{"formula": "monoclinic GaInSb2", "sg": "Cm", "xc": "r2SCAN", "lowest zone-centre optic mode frequency (negative when imaginary) [cm-1]": 32.12}
{"formula": "orthorhombic Cu2GeS2Te", "sg": "Imm2", "case": "+2% uniaxial strain along [010], other dimensions held", "xc": "r2SCAN", "lowest zone-centre optic mode frequency (negative when imaginary) [cm-1]": 66.67}
{"formula": "AuAg4Sn", "sg": "C2/m", "xc": "HSE06", "remark": "without LO-TO splitting", "top zone-centre optical mode [cm-1]": 144}
{"formula": "rhombohedral Sn3Ge2SiN8", "sg": "R3m", "xc": "optPBE-vdW", "electron effective mass m* [m0]": 0.16}
{"formula": "TiCrIr6", "sg": "P4/mmm", "xc": "PBEsol", "DOS near EF (about ±0.4 eV) [states/eV per atom]": 0.725, "DOS spin polarization near EF [%]": 21.12, "shear modulus (VRH average) [GPa]": 219.9, "E_Hill [GPa]": 542.6, "elastic stiffness constant C11 [GPa]": 660.0, "elastic stiffness constant C12 [GPa]": 121.8}
{"formula": "orthorhombic B4P3N", "sg": "Imm2", "case": "+2% biaxial strain in the (010) plane", "xc": "GFN1-xTB (tight binding)", "remark": "without LO-TO splitting", "top zone-centre optical mode [cm-1]": 969}
{"formula": "Mn3FeAu2C2", "sg": "Pm", "xc": "LDA", "DOS near EF (about ±0.4 eV) [states/eV per atom]": 0.670, "DOS spin polarization near EF [%]": -27.02, "maximum spin magnetic moment on a single atom [μ_B]": 2.481}
{"formula": "orthorhombic SnMg2GeN4", "sg": "Pmn21", "case": "-1% uniaxial strain along [100]", "xc": "r2SCAN", "lowest zone-centre optic mode frequency (negative when imaginary) [cm-1]": 105.8, "average ε∞": 5.092, "long-wavelength index of refraction (isotropic average)": 2.256}